DFT results

With r2SCAN+rVV10, we obtain for MoO2Cl2 adsorbed on a full inhibitor layer of hexafluoroacetylacetone (enol) (bound by Hhfac + OH* → C5HO2F6* + H2O; 2.7 per nm²) on amorphous Al2O3 with 7.2 OH per nm² (1.11 nm² cell) (remark: not checked against measurements; one patch of a glass that a learned potential made; the slab has a lower form) a ΔE_ads for the molecularly adsorbed state (negative = stable) of -0.49 eV.
With r²SCAN, we obtain for an O atom (neighbours Ga at 1.86 Å (which has 4 O), Ga at 1.91 Å (3 O), In at 2.09 Å (6 O); 3.94 Å from the defect) at an O vacancy holding one H (charge 0; as H on metal; the missing O was bonded to 1 In, 1 Ga and 1 Zn; nearest metals In at 1.9 Å, Zn at 2.1 Å, Ga at 2.3 Å, In at 3.3 Å and In at 3.4 Å) in In-Ga-Zn oxide (amorphous, 2:3:1 metal atomic ratio) (remark: not checked against measurements; a learned potential made the glass; it may ionize in a larger cell; this form is never the stable one in HSE06) a one-third of the trace of the ¹⁷O hyperfine tensor of -57.6 MHz, a ¹⁷O hyperfine tensor eigenvalue closest to zero of -48.9 MHz, an intermediate-magnitude principal value of the ¹⁷O hyperfine tensor of -49.1 MHz and a largest-magnitude ¹⁷O A-tensor principal component of -74.8 MHz.
With r2SCAN+rVV10 on rescaled rev-vdW-DF2 geometries, we obtain for P_Co in CoSi2(110) (Co/Si-terminated, site depth 3.8 Å) (remark: the same calculation in rev-vdW-DF2 missed its lab check on pure metals) a substitutional formation energy E_f (μ_P from gaseous PH3 minus 3/2 H2, μ_Co from ferromagnetic solid Co) of 1.34 eV.
Calculations on monoclinic (P21/c) Hf0.5Zr0.5O2 with Nd on 18.8% of the cation sites and compensating vacancies on 4.69% of the O sites (stress-free, one quasi-random Hf13Zr13Nd6O61 cell) with HSE06 (remark: not checked against measurements; a more distorted form of the stress-free monoclinic phase is lower; 4f levels left out) yield a theoretical E_gap (counting any defect levels) of 5.3 eV.
With HSE06 on r2SCAN+rVV10 geometries, we obtain for AbA-BcB-AbA-BcB-stacked 4-layer WS2 (site order: bottom to top, uppercase = anion) (remark: not checked against measurements) a projected weight of the lowest-energy conduction band state on layer 1 from the bottom of 0.00 %, a projected weight of the lowest-energy conduction band state on layer 2 from the bottom of 0.00 %, a projected weight of the lowest-energy conduction band state on layer 3 from the bottom of 100 % and a projected weight of the lowest-energy conduction band state on layer 4 from the bottom of 0.00 %.
With LAK on r2SCAN geometries, we obtain for an O atom (bonded to 1 In and 3 Zn at 1.95 to 2.13 Å) in amorphous In-Zn oxide (In:Zn = 1:2) (defect-free, quenched sample 2) (remark: such values missed their lab check; a learned potential made the glass) a ¹⁷O QCC (C_Q) of 1.67 MHz.
With optB88-vdW//rev-vdW-DF2, we obtain for CN loss from CNC(CH2)NC* to give CH2CNC* and CN* on Ru(0001) with a pre-existing adlayer of 3.9 CN per nm² (supercell area of 1.02 nm²) (remark: the same calculation in rev-vdW-DF2 missed its lab check on clean surfaces' barriers) a transition-state destabilization relative to the clean surface, both energies referenced to the gas (positive = less stable) of 0.53 eV.
With HISS, we obtain for fluorine substituting for oxygen in amorphous InGaZnO4 generated with a cooling rate of 270 K/ps (O position, pre-defect bond distances (Å): 1.90 (Ga), 1.98 (Zn), 2.05 (Zn), 2.19 (In), E_C − E_F = 0, ref. ½F2 and ½O2) (remark: a learned potential made the glass; not checked against measurements; one site in one model) an E_f (q = +1) of -0.38 eV.